First-principles data

Within r²SCAN, the CsS3(010) surface (space group P-1) (9.1 Å film) is found to have a surface energy σ of 0.11 J/m2.

Sc6Zn2CS (space group C2/m) was studied in r²SCAN, where its ρ_calc equals 3.876 g/cm^3, its mean distance to the closest neighbouring atom equals 2.450 Å, its lattice constant a equals 11.81 Å, its b equals 3.490 Å, its c-axis length equals 9.241 Å and its interaxial angle β in the conventional cell equals 90.46 degrees.

Within GGA-PBEsol, the neutral phosphorus vacancy (V_P) (site 3 of 3) in InGa6P7 (space group R3) (28-atom cell) (remark: doubtful: the moment doesn't fit the electron count, so bands are partly filled on this k-mesh) is found to have a total spin magnetic moment of the cell of 0.777 Bohr magnetons and a maximum atom-resolved spin moment of 0.053 Bohr magnetons.

VWPt6 (space group P-6m2) was studied in r²SCAN, where its lattice constant a equals 5.493 Å and its c-axis length equals 4.585 Å.

Within r²SCAN, the LaZn2GaGe(010) surface (space group Imm2) (4.3 Å film) is found to have an E_vac − EF of 4.26 eV.

Within HSE, Ca3SnSe4 (space group Pm-3m) is found to have a computed band gap of 0.38 eV.

Within WC, the (110) surface of GaGe2Bi (space group I-42d) (10.6 Å film) is found to have an E_vac − EF of 4.28 eV.

LaCN2Cl (space group P21/m) was studied in r²SCAN, where its mean Cl–neighbor distance (14 nearest neighbors) equals 3.236 Å.

Within r²SCAN, Nb4W3Mo4 (space group C2/m) is found to have a DOS near EF (about ±0.4 eV) of 0.518 states/eV per atom.

A two-dimensional (2D) nanosheet of 2H-tungsten ditelluride (2 layers) was studied in r²SCAN, where its VBM depth below vacuum equals 4.81 eV.

Within r2SCAN+SOC, tungsten at the indium position (W_In) in D022 Pd3In (1 in 8) is found to have an energy of substitution of 2.13 eV.

Within mTASK, manganese at the tantalum position (Mn_Ta) in Ta2O5 (tantalum pentoxide) (space group Pmmn) (12.5% Mn) is found to have a total spin magnetic moment of the cell of 2 Bohr magnetons and a maximum atom-resolved spin moment of 3.071 Bohr magnetons.